SrTc$_2$O$_8$ (R-3, rhombohedral) by DFT-r2SCAN -> in-plane (ab) electron effective mass 3.7 mₑ, conduction-band effective mass along c 2.6 mₑ
monoclinic AgSeO3 (C2/m, monoclinic) by r2SCAN+rVV10 -> electron effective mass m$_e$* at 3° from a 1.2 mₑ, effective mass of electrons along the crystallographic b axis 1.6 mₑ, electron effective mass at 3° from c* 20 mₑ